Computed values

The (010) face of Ru₃Al (space group Immm) (4.3 Å thick film) was studied in optB88-vdW, where its work function equals 4.95 eV. The (001) face of thenardite (anhydrous sodium sulfate) (15.6 Å thick film) was studied in GGA-PBE, where its computed smallest direct gap equals 4.760 eV. NaLiSi4N6 (space group Cm) was studied in GGA-PBE, where its computed band gap equals 4.46 eV. The (001) face of B1 muriate of potash (6.2 Å thick film) was studied in GGA-PBEsol, where its computed band gap equals 5.01 eV. When bulk KCl (NaCl structure, Fm-3m) is measured, the band gap is 8.5 eV (approximate value). Within rVV10, 1T-ferrous iodide is found to have a net moment of 1.33 μB per atom. awaruite (Ni₃Fe) was studied in vdW-DF-C09, where its density of states within about 0.2 eV of the Fermi level equals 0.745 states/eV per atom, its spin polarisation near the Fermi level equals -57.68 % and its largest spin moment on one atom equals 2.751 μB. Experiment gives it an ordered moment of 3.1 μB (single crystal, for Fe, 300 K, atomically ordered, neutron scattering). Within GGA-PBEsol, InAlO3 (space group R3c) (remark: without LO-TO splitting) is found to have a top optical phonon of 677 cm⁻¹. W₄CrMoN₆ (space group P1) was studied in PET-OMat-S (machine-learned potential), where its bulk modulus equals 347 GPa. The neutral point defect Ti_Mo (site 3 of 3) in TiMo₃CN₃ (space group P3m1) (relative to the pure elements, supercell of 32 atoms) was studied in r²SCAN, where its defect formation energy equals -1.97 eV. Within GGA-PBE, the point defect Ir_Pt in PtHg₂GaPb₂ (space group R3̄m) (sublattice concentration 1/4) is found to have a lattice constant a of 4.720 Å, a lattice constant c of 24.28 Å, a mean distance from the doped site to its 8 nearest neighbours of 2.886 Å and a change in volume per atom of -0.845 %. Within GGA-PBE, cubic palladium diselenide is found to have a density of states within about 0.4 eV of the Fermi level of 0.562 states/eV per atom. The point defect N_O (3-fold site) in M'-yttrium orthotantalate (space group P2/c) (with 3.12% nitrogen) was studied in r²SCAN, where its net spin moment of the cell equals 1 μB and its largest spin moment on one atom equals 0.592 μB. A neutral Mg vacancy in Mg2CoO4 (space group Fd-3m) (28-atom cell) was studied in GGA-PBE, where its net spin moment of the cell equals 0.003 μB and its largest spin moment on one atom equals 2.887 μB. Within MACE-MPA-0 (machine-learned potential), Ni substituting for Co in YCoGa5 (space group P4/mmm) (1 in 4) is found to have a substitution energy of -0.04 eV. MgSc4CdAl2 (space group R-3m) was studied in r²SCAN, where its density of states within about 0.4 eV of the Fermi level equals 0.645 states/eV per atom. The neutral point defect v_As (next to 2 Ga and 2 In) in In₂GaAs₃ (space group I4̄m2) (30-atom simulation cell) was studied in PBE+D3(BJ), where its computed widest gap near the Fermi level equals 0.641 eV and its computed gap between filled and empty levels equals 0.000 eV. Within GGA-PBE, IrPtCu₂Al₈ (space group C222) is found to have a density of states within about 0.4 eV of the Fermi level of 0.396 states/eV per atom. The (110) surface of gamma-CuBr (space group F-43m) (3.9 Å film) was studied in GGA-PBEsol, where its ionization potential equals 4.66 eV. Within SCAN, the point defect N_C (site 7 of 8) in ordered Sn₀.₁₂₅Si₀.₈₇₅C (space group R3m) (with 12.5% nitrogen) (remark: doubtful) is found to have a net spin moment of the cell of 0.906 μB. Within HSE, the (001) face of B20 RuGe (space group P2₁3) (9.7 Å thick film) is found to have a work function of 4.74 eV. Within PET-OMat-S (machine-learned potential), B27 titanium monosilicide is found to have a volume of 14.9 Å³ per atom. NbVSn2O8 (space group Immm) was studied in r²SCAN, where its largest spin moment on one atom equals 1.827 μB. Within PBE+D3(BJ), WSSe (space group P3̄m1) is found to have an energy of formation of -0.75 eV per atom. zinc metagermanate (ZnGeO₃) (space group C2/m) was studied in HSE06@PBE, where its computed band gap equals 3.37 eV. The point defect Ni_Co (site 5 of 6) in MnFeCo₆ (space group Pmm2) (sublattice concentration 1/24) was studied in GGA-PBE (remark: doubtful), where its substitution energy equals -0.01 eV. Within GGA-PBE, an atomically thin sheet of BiSbS₃ (space group R3m) (1-layer) is found to have a computed band gap of 0.90 eV. Within AM05, the (100) face of germanium (Ge) (space group I4/mmm) (H-capped slab of thickness 10.3 Å) is found to have an ionization potential of 4.36 eV. Within DFT-LDA, the (0001) face of alpha-quartz silicon dioxide (5.5 Å thick film) is found to have an electron affinity of 4.64 eV. Measurements on SiO2 (amorphous) find an electron affinity of 0.9 eV (300 K, approximate). Within GGA-PBEsol, the neutral point defect v_N (site 2 of 2) in δ-molybdenum mononitride (space group P6₃mc) (32-atom simulation cell) is found to have a density of states within about 0.4 eV of the Fermi level of 0.445 states/eV per atom. The (10-10) surface of L11 NiCu (space group R-3m) (5.0 Å film) was studied in PET-OMat-S (machine-learned potential), where its surface energy equals 2.07 J/m². Within GGA-PBE, BaAu₂PbO₄ (space group C2/m) (remark: doubtful) is found to have a density of states within about 0.2 eV of the Fermi level of 0.185 states/eV per atom. Within GGA-PBEsol, face-centered cubic iridium is found to have a density of states within about 0.2 eV of the Fermi level of 0.910 states/eV per atom and a mean Fermi velocity of 7.917 10⁵ m/s.